sodium copper trifluoride (001) in Pnma, orthorhombic, 8.1 Å film by r2SCAN+D4 → net magnetization 0.2 μB per atom
CsRbMgMnF6 in Pmmm by RS-DDH → net magnetization 0.5 μB per atom